Mo(CO)$_2$(a) → Mo(CO)(a) + CO(a) on the molybdenum (110) surface
functional: r2SCAN+rVV10//rev-vdW-DF2
remark: the same calculation in rev-vdW-DF2 missed its lab check; an earlier saddle may be higher; the saddle is mainly another motion than the bond's breaking; the top lies below the separated reactants or products
E$_{TS}$ − E$_{IS}$, with the adsorbed reactant as initial state: 0.42 eV

NH$_2$NH(a) → NH$_2$(a) + NH(a) on the rhodium (111) surface
functional: r2SCAN+rVV10//rev-vdW-DF2
remark: the same calculation in rev-vdW-DF2 missed its lab check; the slab's lower magnetic state isn't used
E$_{TS}$ − E$_{IS}$, with the adsorbed reactant as initial state: 0.79 eV